Q: What does r²SCAN+rVV10 give for CoPSe [P2<sub>1</sub>3]?
A: The formation energy is -0.5 eV atom⁻¹.

Task: estimate the r2SCAN meta-GGA result for Rb<sub>2</sub>TeBr<sub>5</sub>Cl [I4].
Answer: formation energy -1.3 eV atom⁻¹

Q: What does r2SCAN meta-GGA give for W<sub>2</sub>TaAl [P4<sub>2</sub>/mmc]?
A: The formation energy is -0.1 eV atom⁻¹.

Q: What does HSE06 hybrid DFT give for NbNi [P4/mmm] (remark: doubtful: it includes the strain energy of another functional's geometry)?
A: The formation energy is -0.1 eV atom⁻¹.
As measured, NbNi (phase not stated) has a formation enthalpy of -45.2 kJ/mol.

Task: estimate the PET-OMAD-S (machine-learned potential) result for LaPdZnPb2 [I-4m2].
Answer: formation energy -0.3 eV atom⁻¹

Q: What does PET-MAD-S 1.6 (machine-learned potential) give for MgPdInSn [P3m1]?
A: The formation energy is -0.4 eV atom⁻¹.

Q: What does SevenNet-0 (machine-learned potential) give for BaZn<sub>2</sub>GeSn [I4mm]?
A: The formation energy is -0.4 eV atom⁻¹.

Q: What does r²SCAN+D3(BJ)-ATM give for Au<sub>4</sub>SnGe<sub>3</sub>As<sub>4</sub> [P1]?
A: The formation energy is -0.1 eV atom⁻¹.